Simulation summary

[rVV10] CH3Br in P2_1/c, #14: avg. 1NN shell distance (Br site) = 1.982 Å
[HSE06+D3] C10Br8 in P2_1/c, #14: avg. 1NN shell distance (Br site) = 1.874 Å